DFT results

r2SCAN+rVV10//rev-vdW-DF2 gives the reaction AlH(N(CH3)2)2* → AlH(N(CH3)2)* + N(CH3)2* on Al-terminated D023-ZrAl3(110) (remark: this method puts whole depositions too far uphill) a reaction energy for separately adsorbed reactants and products of -0.04 eV.
RPBE//r2SCAN+rVV10 gives the reaction H* + H* → H2(g) (recombinative desorption) at two bonded surface atoms (In-H and P-H) on InP (110) surface, otherwise clean (1.47 nm² cell) (remark: not checked against measurements) a ΔE to the non-interacting products (reaction energy) of 0.00 eV, an energy change of reaction up to the adsorbed products of 0.04 eV and an E_des (product) of -0.05 eV.
rev-vdW-DF2 gives the formation of 2 SiH3* from Si2H6* on Ir(211) with acac preadsorbed at an areal density of 1.6 nm⁻² (1.82 nm² cell, acac: acetylacetonate) (remark: not checked against measurements; it may split as it lands; a bond is so stretched that an adsorbate may be little more than its pieces; the layer rearranges into a higher form than its reference, and a lower one may exist; an adsorbed state may be short-lived; the layer has a lower arrangement that the search missed) a reaction energy for separately adsorbed reactants and products of -3.84 eV.
RPBE//rev-vdW-DF2 gives the reaction C2* → 2 C* on Al/Co-terminated CoAl(110) precovered with 14.3 Al per nm² (0.91 nm² cell) (remark: not checked against measurements; an adsorbed state may be short-lived; the surface itself rearranges) a reaction energy for separately adsorbed reactants and products of -0.49 eV.
RPBE//rev-vdW-DF2 gives *Al(CH2CHCH2)Cl → *Al(CH2CHCH2) + *Cl on Ni2Al3(10-11) (Al-terminated) (remark: this method puts whole depositions too far uphill) a reaction energy for separately adsorbed reactants and products of -0.07 eV.
RPBE//rev-vdW-DF2 gives the reaction Hf(NH3)Cp2Cl* → HfCp2Cl* + NH3* on Hf/N-terminated HfN(100) (remark: this method puts whole depositions too far uphill) a reaction energy for separately adsorbed reactants and products of -0.46 eV.
rev-vdW-DF2 predicts that the reaction Ni(iPr-dad)2* → Ni(CH3CH(CH3)NCHCHNC(CH3)CH3)(iPr-dad)* + H* on Ni(111) (iPr-dad: 1,4-diisopropyl-1,4-diazabutadiene) (remark: this method puts whole depositions too far uphill; close to its periodic image, so may depend on the cell's size) has a reaction energy for separately adsorbed reactants and products of -0.85 eV.
rev-vdW-DF2 gives CH3C(CH)O(ads) → CH2C(CH)O(ads) + H(ads) on RuAl(110) with mixed Al/Ru termination (remark: not checked against measurements) a reaction energy for separately adsorbed reactants and products of -0.03 eV.